a mean-field microkinetic model on rev-vdW-DF2 (worse than guessing on published processes) gives thermal ALD of CoSi2 on Si-terminated CoSi2(111) from Co(EtCp)2, then Si2Cl6, then H2 (doses: 10 Pa for 2 s then 100 Pa for 10 s then 100 Pa for 10 s, with 5 s purges) (remark: this model missed its lab check; growth from the precursor alone may be false; the model has no sink for the precursor's carbon, so any that stays limits growth; no growth of CoSi2, with solid C favoured; that may be false, as this functional puts deposition too far uphill; not yet steady) a net per-cycle Co growth at 300 °C of 0.041 atoms/nm² and a net per-cycle Si growth at 300 °C of 0.041 atoms/nm².
a mean-field microkinetic model on optB88-vdW//rev-vdW-DF2 (worse than guessing on published processes) gives thermal atomic layer deposition of CoSi from Co<sub>2</sub>(CO)<sub>8</sub>, followed by SiH<sub>4</sub> and then H<sub>2</sub>, on the mixed Co/Si-terminated CoSi(100) surface (doses: 10 Pa for 2 s then 100 Pa for 10 s then 100 Pa for 10 s, with 5 s purges) (remark: this model missed its lab check; growth from the precursor alone may be false; the model has no sink for the precursor's carbon, so any that stays limits growth; unlimited, CVD-like growth from an endless supply of gas, off the film's composition, with solid C favoured) a net per-cycle Co growth at 300 °C of 4800 atoms/nm², a net per-cycle Si growth at 300 °C of 9600 atoms/nm², a net per-cycle Co growth at 400 °C of 160000 atoms/nm² and a net per-cycle Si growth at 400 °C of 310000 atoms/nm².
a mean-field microkinetic model on rev-vdW-DF2 (worse than guessing on published processes) gives the thermal ALD cycle Co(CO)<sub>3</sub>(NO) / purge / H<sub>2</sub>O / purge for Co on Co(0001) (doses: 10 Pa for 2 s then 100 Pa for 10 s, with 5 s purges) (remark: this model missed its lab check; may miss an oxide, with no Hubbard U; the model has no sink for the precursor's carbon, so any that stays limits growth; unlimited, CVD-like growth from an endless supply of gas, with solid CoN (which is unstable to its elements at 300 °C, and so stands for an impure film) favoured) a net per-cycle Co growth at 200 °C of 0.17 atoms/nm², a net per-cycle Co growth at 300 °C of 36 atoms/nm² and a net per-cycle Co growth at 400 °C of 1900 atoms/nm².